First-principles data

LDA run on ordered Sn0.5Ge0.5Se0.5S0.25Te0.25 (space group Pm) finished: mixing energy relative to Sn2Ge2Se3Te and Sn2Ge2S3Te in the Pm structure = 0.553 meV/atom, Voigt–Reuss–Hill shear modulus = 22.83 GPa, isotropic Young's modulus in the Voigt–Reuss–Hill (VRH) scheme = 56.72 GPa, maximum phonon frequency at Γ (simulation cell) = 264.0 1/cm, ν_VRH = 0.242
PBE run on γ-CuTi (space group P4/nmm), (100) surface, d_slab = 7.8 Å finished: surface formation energy = 2.0 J m⁻²
PBEsol run on AuHf2 (space group I4/mmm), (001) surface, d_slab = 5.8 Å finished: surface formation energy = 2.9 J m⁻²
PBE+D3(BJ) run on HfZrS4 (space group C2/m), sheet, 1 layer finished: E_vac − E_CBM = 5.3 eV
PBEsol run on TaTiC2 (space group R-3m), (11-20) surface, d_slab = 7.7 Å finished: work function = 4.0 eV
LDA run on Lu2Zn17 (space group R-3m) (remark: doubtful: it includes the strain energy of another functional's geometry) finished: formation energy from the elements = -0.2 eV atom⁻¹
r2SCAN run on MoWTa (space group I4mm) finished: mean density of states in a window of roughly ±0.4 eV centred on E_F = 0.398 states/eV per atom
PET-OMAD-S (machine-learned potential) run on PdAuCuSn2 (space group P3m1), (11-20) surface, 8.9 Å film finished: surface formation energy = 0.8 J m⁻²
PBEsol run on ReTiSi, (10-10)-oriented film, slab thickness of about 8 Å, indexed in the ordered cell, Re atoms nearest the surface replaced with W finished: work function = 4.6 eV
PBE run on ordered Mg0.5Zn0.5Te (space group Pmn21) finished: formation energy from the elements = -0.7 eV atom⁻¹
PBEsol run on face-centered cubic titanium finished: unit cell dimension a = 4.053 Å; vs measured: Ti (fcc, Fm-3m): a = 4.02 Å (film, nanostructure, nanocrystalline, initial growth stage, ion-beam sputtered)
MACE-MPA-0 (machine-learned potential) run on ordered Zr0.5Hf0.25Ti0.25O2 (space group Immm) finished: V/N = 13 Å³ per atom